We ran detailed balance with unit sticking on RPBE//rev-vdW-DF2 on MoOI adsorbed on Si-terminated Mo5Si3(110) (remark: the same calculation in rev-vdW-DF2 missed its lab check on binding energies) and found that its log10(k$_{d}$/s⁻¹) for desorption at 200 °C is -21.8, its log10(k$_{d}$/s⁻¹) for desorption at 300 °C is -14.7 and its log10(k$_{d}$/s⁻¹) for desorption at 400 °C is -9.7.

We ran PBEsol on HSE06 geometries on an As–Zr defect pair (AsSi–ZrSi) in α-quartz SiO$_{2}$ (charge 0, spin 1/2, about C1 symmetry, nucleus: O with 1 As at 1.72 Å and 1 Zr at 1.98 Å, 1.72 Å from the atom with the most spin) (remark: this charge is never the stable one) and found that its ¹⁷O hyperfine coupling (A$_{xx}$ + A$_{yy}$ + A$_{zz}$)/3 is -8.07 MHz, its electron–nuclear dipolar coupling constant T for ¹⁷O (A∥ = A$_{iso}$ + 2T) is -5.89 MHz, its oxygen-17 quadrupole coupling constant (QCC) is -5.92 MHz and its spin density integrated over the atom's Voronoi cell is 0.033 electrons.